{"compound": "TaNbWC3(010) slab", "space_group": "Imm2", "system": "8.9 Å thick film", "method": "RPBE", "remark": "doubtful: it includes the strain energy of another functional's geometry", "surface formation energy [J m⁻²]": 1.13}
{"compound": "Al5GaP3As3", "space_group": "Cm", "method": "GFN1-xTB (tight binding)", "V/N [A^3/atom]": 21.7}
{"compound": "Hf2Au", "system": "(001) film, approx. thickness 12 Å, Mn instead of the outermost Hf", "method": "r2SCAN meta-GGA", "electron work function [eV]": 3.63}
{"compound": "Mg3ZnSe4", "space_group": "P-43m", "method": "DFT (PBE)", "bulk modulus [GPa]": 48}